Computed values

[DFT-r2SCAN] 4H-SiC (P6_3mc, hexagonal), Ge–H defect pair (Ge(Si)–H(i)), on the quasi-cubic site of Si, net spin 1 μB at charge 0 and 0 μB at charge -1 (remark: one charge is never the lowest (negative U); the pair isn't bound at some charges; such energies were too low in their lab check): vertical emission energy if radiative (electron capture at charge 0) = 1.17 eV, vertical photoionization energy (electron release from charge -1) = 2.32 eV, vertical emission energy if radiative (hole capture at charge -1) = 0.29 eV, vertical photoionization energy (hole release from charge 0) = 1.43 eV
[r2SCAN+rVV10] zinc blende AlN with Ga on 8.33% of the cation sites and Lu on 8.33% of the cation sites, stress-free, one quasi-random Al40Ga4Lu4N48 cell: mean Bader charge of Al = 2.49 e, mean Bader charge of Lu = 1.91 e, mean Bader charge of Ga = 1.61 e, mean Bader charge of N = -2.37 e
[r2SCAN+rVV10] bare TiN film surface, (100) orientation, reaction SiH2I2 → SiH2I* + I* (dissociative adsorption), 1.16 nm² cell (remark: its electronic state is in doubt): zero-point correction to the activation barrier (from the adsorbed state) = -0.01 eV, zero-point correction to the transition-state energy (relative to the separated reactants) = -0.03 eV, zero-point correction to the adsorption energy before reaction = -0.02 eV, zero-point correction to the reaction energy (from the separated reactants to the product) = -0.02 eV
[DFT-HSE06] wurtzite ZnO (P63mc), Cu on Zn's site next to Sn on Zn's site, charge +2, spin 1/2, about C1 symmetry: net spin on all the Cu atoms = 0.78 electrons, net spin on all the O atoms = 0.21 electrons, net spin on all the Sn atoms = 0.00 electrons, net spin on all the Zn atoms = 0.01 electrons
[DFT-PBEsol] gadolinium-doped HfO2 in the polar Pca2_1 phase, Gd on 6.25% of cation sites with compensating V_O on 1.56% of O sites, (001) film at +2% biaxial strain, one quasi-random Hf30Gd2O63 cell, uniform polarization reversal through the tetragonal structure (remark: not checked against measurements; the tetragonal structure is distorted): switching barrier = 49.6 meV per formula unit, energy of the reversed state relative to the start, with the dopants left in place = 18.6 meV per formula unit, spontaneous polarization (half the charge switched along c) = 42.6 μC/cm²
[DFT (LDA)] parallel bilayer of CaI2 midway between AbC AbC and AbC BcA stacking, sites lettered from the bottom, anions in capitals (remark: not checked against measurements): energy relative to AbC AbC stacking = 19.90 meV per unit cell, interlayer spacing between the facing atomic planes = 3.433 Å
[RPBE on r2SCAN geometries] RuSi (ruthenium silicide) (Pm-3m, cubic), Al hopping between interstitial positions (remark: not checked against measurements): migration barrier (in all three dimensions) = 1.86 eV, solution energy at the highest saddle (against bulk Al) = 7.12 eV, energy of the true interstitial above the lowest form, where it takes a host atom's site = 1.85 eV, migration barrier as a true interstitial, never resting on a host atom's site = 0.74 eV
[PBEsol on HSE06 geometries] Si2N2O (Cmc2_1, orthorhombic), vanadium at the Si position, charge -1, spin 1, about C1 symmetry, nucleus: V with 1 O at 1.81 Å and 3 N at 1.92 to 1.95 Å, part of the defect and with the most spin (remark: not checked against measurements): quadrupole coupling eQVzz/h of ⁵¹V = 1.32 MHz
[DFT-r2SCAN] amorphous In-Ga oxide (In:Ga = 1:1), Ga atom (with a share of the trapped electrons; neighbours O at 1.89, 1.91, 2.06 and 2.08 Å; nearest metal In at 2.75 Å; 1.75 Å from the defect) at an O vacancy (charge 0; the missing O was bonded to 1 In and 2 Ga; nearest metals In at 1.5 Å, Ga at 1.8 Å, Ga at 2.5 Å, Ga at 3.0 Å and Ga at 3.6 Å) (remark: such values missed their lab check; a learned potential made the glass; the sign means little, as η is near 1): quadrupole coupling C_Q of ⁷¹Ga = 20.3 MHz, field-gradient asymmetry η = 1
[r2SCAN+rVV10//rev-vdW-DF2] the reaction AlH2(dmap)* → AlH2* + dmap* on Al/Cu-terminated η2-CuAl(001) (axes b < c < a), dmap: 1-dimethylamino-2-propoxide (remark: this method puts whole depositions too far uphill): reaction energy (each species adsorbed separately) = 0.85 eV
[PBEsol on HSE06 geometries] monoclinic ZrO2 (P21/c), Cl on O's site next to Sc on Zr's site, charge +1, spin 1/2, on the O site with 3 Zr at a mean 2.09 Å, about C1 symmetry, nucleus: Cl with 3 O at 2.40 to 2.73 Å, 1 Sc at 2.41 Å and 3 Zr at 2.54 to 3.09 Å, part of the defect, 2.4 Å from the atom with the most spin (remark: this charge is never the stable one): net spin on the atom (in its Voronoi cell) = 0.153 electrons
[r2SCAN+rVV10] aluminum-doped zinc blende ZnO, 8.33% of cation sites, with vacancy compensation on 4.17% of cation sites, stress-free, one quasi-random Zn42Al4O48 cell: volume per cation site = 23.04 Å³
[r2SCAN+rVV10//rev-vdW-DF2] CCCH2CH2CHO* + O* → CCCH2CH2CO* + OH* step on the (100) surface of Ir (remark: not checked against measurements): reaction energy (each species adsorbed separately) = -0.83 eV
[DFT-r2SCAN] amorphous InGaO_x (In/Ga = 1/5), In atom (neighbours O at 2.11, 2.14, 2.14, 2.16, 2.17 and 2.35 Å; nearest metal Ga at 3.10 Å), defect-free, quenched sample 4 (remark: not checked against measurements; a learned potential made the glass): initial-state In 1s binding-energy shift (relative to its element's mean in the defect-free film) = -0.50 eV
[PBEsol on rescaled r2SCAN geometries] Ta (Im-3m, cubic), Ar interstitial (Ar(i)), most stable site, Ar next to 6 Ta, Ar taken from Ar gas (remark: not checked against measurements): solution energy (without zero-point energy) = 8.46 eV, solution energy (with zero-point energy from r2SCAN) = 8.52 eV
[DFT-r2SCAN] TaSi2 (P6222), Rh on Si's site: Bader charge of Rh = -0.96 e, magnetic moment of Rh = 0 μB, relaxation volume = 4.5 Å³, shortest Rh-Si distance = 2.49 Å, shortest Rh-Ta distance = 2.68 Å
[DFT-r2SCAN] a-InGaZnO (In:Ga:Zn = 1:1:2), O atom (bonded to 1 In, 1 Ga and 2 Zn; 3.94 Å from the defect) at an O vacancy holding one H (charge +1; as H on metal; the missing O was bonded to 1 In and 2 Zn; nearest metals Zn at 1.9 Å, Zn at 1.9 Å, In at 2.8 Å, Ga at 3.2 Å and Ga at 3.4 Å) (remark: such values missed their lab check; a learned potential made the glass): quadrupole coupling C_Q of ¹⁷O = -3.01 MHz, field-gradient asymmetry η = 0.75
[TASK on r2SCAN geometries] InN (P63mc) with Si on 1.39% of the In sites (4.5×10²⁰ cm⁻³), periodic array of neutral dopants, at the undoped r2SCAN lattice, no spin-orbit coupling (remark: the same calculation in HSE06 missed its lab check): calculated change in the band gap (undoped host with as many electrons in jellium) = -0.024 eV, rise of the absorption edge (undoped host with as many electrons in jellium) = 1.263 eV, optical effective mass (undoped host with as many electrons in jellium) = 0.307 m_e, unscreened plasma energy (undoped host with as many electrons in jellium) = 1.41 eV
[DFT-PBEsol] Mo substituting for Si at the (113) twin boundary in C54 TiSi2, 1.4 solute atoms per nm², with a the shortest axis and c the longest (remark: not checked against measurements): segregation energy from the same sort of site in bulk TiSi2 (negative if bound) (most stable site) = -1.86 eV
[r2SCAN+rVV10] bare Ti(0001), surface Ti atom (bonded to H and 9 Ti; level with the adsorbate-free surface's top heavy atom; one of 2 alike) beside reacted EtSH (split into C2H5S (on Ti) and H (on Ti)), coverage 0.84 per nm² (remark: other products may be lower): bond length Ti-H = 1.95 Å, shortest bond length Ti-Ti = 2.75 Å, longest bond length Ti-Ti = 2.97 Å
[DFT-r2SCAN] Ge (Fd-3m) with V on 3.12% of the Ge sites (1.4×10²¹ cm⁻³), periodic array of neutral dopants, at the undoped r2SCAN lattice, no spin-orbit coupling, conduction band edge taken at L (remark: not checked against measurements): Fermi level below the valence band edge (undoped host with as many holes in rigid bands) = 0.495 eV, density of states at the Fermi level (undoped host with as many holes in rigid bands) = 4.8e+21 per eV per cm³
[PBE0-D3(BJ) on r2SCAN+rVV10 geometries] a-Ta2O5, reaction Ta-O + CH3OH → Ta-OCH3 + H-O of one molecule with one Ta-O bond, at one 2.11 Å bond picked as typical, with the attacked Ta bonded to 6 O, and the leaving O to 3 Ta at angles of 104° and 127° to the bond (remark: a learned potential made the glass; the attacked bond doesn't fully break): calculated gap of the cell at Γ (at the transition state) = 5.40 eV, calculated gap of the cell at Γ (in the product) = 5.45 eV
[r2SCAN+rVV10 on rev-vdW-DF2 geometries] (111) face of bare aluminum, ordered monolayer of the amine C10H6F17N (R-NH2 → RNH2*, R = 1H,1H,2H,2H-perfluorodecyl), 2.9 molecules per nm², 1 per cell (remark: this kind of calculation missed its lab check; such changes were mostly too negative; a thicker slab binds a little more weakly): change in work function on coating = -1.34 eV
[DFT (LDA)] Lu-substituted Pbca Hf0.5Zr0.5O2 (antipolar orthorhombic), Lu/(all cations) = 6.25%, compensating O vacancy site fraction = 1.56%, clamped to the polar phase's (111) plane at +2% biaxial strain, in its own lowest orientation, one quasi-random Hf15Zr15Lu2O63 cell (remark: not checked against measurements): shortest edge of the pseudocubic cell = 5.028 Å, middle edge of the pseudocubic cell = 5.079 Å, longest edge of the pseudocubic cell = 5.233 Å
[transition-state theory on RPBE//r2SCAN+rVV10] α-cristobalite SiO2(101) slab with 4.9 single Si–OH groups per square nanometer of surface, reaction O-H* + POCl3 → O-POCl2* + HCl (first ligand exchange), 1.63 nm² cell (remark: r2SCAN+rVV10 missed its lab check on barriers): log10 of the rate of crossing the barrier in s⁻¹ (from the gas at 1 Torr, per free site, 100 °C) = -26.2, log10 of the rate of crossing the barrier in s⁻¹ (from the gas at 1 Torr, per free site, 200 °C) = -20.7, log10 of the rate of crossing the barrier in s⁻¹ (from the gas at 1 Torr, per free site, 300 °C) = -17.1, log10 of the rate of crossing the barrier in s⁻¹ (from the gas at 1 Torr, per free site, 400 °C) = -14.5
[DFT (LDA)] tetragonal P42/nmc HfO2 with La substituting 6.25% of the cation sites and charge-compensating vacancies on 1.56% of the O sites, clamped to the polar phase's (001) plane at 0% biaxial strain, in its own lowest orientation, one quasi-random Hf30La2O63 cell (remark: not checked against measurements; the tetragonal cell is distorted, and is tetragonal only on average): shortest edge of the pseudocubic cell = 5.003 Å, middle edge of the pseudocubic cell = 5.082 Å, longest edge of the pseudocubic cell = 5.211 Å
[ωB97M-V/SMD//B3LYP-D4 with 12 explicit outer waters] aqueous [Ag(C3H2O4)2]³⁻, linear, singlet, ligand bound by 2 carboxyl O; ligand, in any protonation state: malonate: total intrinsic atomic orbital charge on the outer waters = -0.89 e
[DD-RSH-CAM] rhombohedral LaAlO3, Ta interstitial (Ta(i)) (remark: a lower state may be missing; the guest may have taken a host atom's site; an unsure finite-size correction; this method missed its lab check on levels): zero phonon line (hole capture at charge +4) = 4.01 eV, relaxation energy (hole capture at charge +4) = 0.97 eV, mean phonon energy (hole capture at charge +4) = 64 meV, lower bound on the Huang Rhys factor (hole capture at charge +4) = 15.1, classical barrier to nonradiative capture (hole capture at charge +4) = 2.39 eV, emission peak if radiative (hole capture at charge +4) = 3.04 eV
[transition-state theory on ωB97M-V//r2SCAN+rVV10 with a CCSD(T) cluster correction] dimer-reconstructed Si(100)-(2×1) surface with each dimer atom capped by one H, etch step (*Si)2(*SiH)SiH + H2O(g) + H2O(g) → (*Si)2SiH(OH) + *SiH2 + H2O(g) (H2O breaking the Si-Si dimer bond, with a second H2O as the proton's relay), 1.18 nm² cell (remark: r2SCAN+rVV10 missed its lab check on barriers): log10 of the rate constant of crossing the barrier in s⁻¹ (from the adsorbed state, 25 °C) = -13.9, log10 of the rate constant of crossing the barrier in s⁻¹ (from the adsorbed state, 250 °C) = -3.4
[DFT-r2SCAN] amorphous NbN with one Nb atom replaced by Sb, mean over sites (remark: not checked against measurements; a learned potential made the glass): substitution energy (against bulk Sb and bulk Nb) = 4.21 eV
[ωB97X-D3(BJ)] initial complex formed between In(CH3)3 and CH3SH in the gas phase before protolytic cleavage to In(CH3S)(CH3)2 and CH4, singlet: entropy at 298 K and 1 bar relative to the separated reactants = -148.7 J/(mol K), total Hirshfeld charge on the first reactant's atoms = -0.23 e
[harmonic transition-state theory on rev-vdW-DF2] WOF4* dissociation into WOF3* and F* on the Si-terminated (112) surface of tetragonal WSi2 with 5.6 preadsorbed I atoms per nm², 1.24 nm² cell (remark: this method missed its lab check on clean surfaces' barriers; the layer has a lower arrangement that the search missed; the surface itself rearranges; the layer rearranges into a higher form than its reference, and a lower one may exist; may include a further rebuilding of the surface; may be too fast, as any rise to the separated fragments isn't counted): log10 of the reaction probability per collision from the gas (300 °C, if the layer doesn't block it) = -10.5